At the HSE level, K5AuAs2 (R-3m, #166) shows a formation energy of -0.48 eV/atom.

According to SevenNet-l3i5 (machine-learned potential), Hf4Ni3Au (Pm) has a formation energy of -0.49 eV/atom.

According to GGA-PBEsol, La2Sb4O8BrCl (I4/mmm) has a formation energy of -2.06 eV/atom.

At the PET-MAD-S 1.6 (machine-learned potential) level, YSc2Al3N6 (Cm) shows a formation energy of -1.60 eV/atom.

According to r2SCAN+D4, C3H5NS2 (P-1, #2) (remark: doubtful: it includes the strain energy of another functional's geometry) has a formation energy of -0.13 eV/atom.

At the r2SCAN-L level, Ca3BeGe6 (Pm, #6) (remark: doubtful: it includes the strain energy of another functional's geometry) shows a formation energy of -0.25 eV/atom.

At the HSE level, Hf6N6TeS2 (P-31m, #162) shows a formation energy of -1.71 eV/atom.

According to r²SCAN, Pt7Pd2 (P-31m, #162) has a formation energy of -0.02 eV/atom.

According to r²SCAN, AuAlSe2 (R3m) has a formation energy of -0.43 eV/atom.

According to GGA-PBEsol, Cs3ReO4 (I-42m, #121) has a formation energy of -1.67 eV/atom.

According to LAK, LiTaPtZn (F-43m, #216) has a formation energy of -0.52 eV/atom.

According to r²SCAN, AuAgSn4 (P4/mmm, #123) has a formation energy of 0.05 eV/atom.

At the RPA@r2SCAN level, Na2CdPbO4 (P2/m, #10) shows a formation energy of -1.45 eV/atom.

At the MACE-MPA-0 (machine-learned potential) level, Au4NiCd (P4/mmm, #123) shows a formation energy of -0.02 eV/atom.

At the HSE level, NaBa2O6At (Fm-3m, #225) shows a formation energy of -1.75 eV/atom.

According to rev-vdW-DF2, Hf2Zr2CN3 (R-3m, #166) has a formation energy of -1.84 eV/atom.